formula  functional  remark  activation barrier from the adsorbed reactant [eV]
elementary step SiBr2N(CH3)2* + * → SiBrN(CH3)2* + Br* on TaSi2(10-12) with Si termination  optB88-vdW//rev-vdW-DF2  the same calculation in rev-vdW-DF2 missed its lab check  0.39
the reaction W(OH)F4* → WF4* + OH* on W(110)  rev-vdW-DF2  this method missed its lab check  0.13